DFT results

SbTe2(11-20) (space group #164) by rev-vdW-DF2 → WF 4.65 eV